Calculated properties

We ran r²SCAN on TlCrSe2O8 (space group No. 147) and found that its in-plane electron effective mass m*_ab is 3.0 m₀ and its c-axis electron effective mass is 5.1 m₀. When Li2SrSiO4 (lithium strontium orthosilicate) (space group No. 121) is calculated with r²SCAN, the shortest Si–O bond length is 1.64 Å, the shortest Li–O bond length is 2.02 Å and the shortest Sr–O bond length is 2.50 Å. We ran r2SCAN+U on NpCdSr2O6 (space group No. 14) and found that its shortest Np–O bond length is 2.06 Å, its shortest Cd–O bond length is 2.29 Å and its shortest Sr–O bond length is 2.50 Å. When AlPd3La2 (space group No. 194) is calculated with r²SCAN, the La 5d orbital occupancy per atom is 2.2, the mean energy of the filled lanthanum 5d states measured from the Fermi level is -2.40 eV, the La 4f orbital occupancy per atom is 0.2, the mean energy of the filled lanthanum 4f states measured from the Fermi level is -1.92 eV, the Pd 4d orbital occupancy per atom is 9.2 and the mean energy of the filled palladium 4d states measured from the Fermi level is -3.40 eV.